Crystal & Space group & Functional & Remark & Result \\
\hline
niobium & - & DFT (r2SCAN) & - & density of states within about 0.2 eV of the Fermi energy 1.475 states/eV per atom; average Fermi velocity 5.720 10⁵ m/s \\
A15 Mo3Si & Pm-3n & DFT-PBE & doubtful & density of states within about 0.2 eV of the Fermi energy 0.486 states/eV per atom \\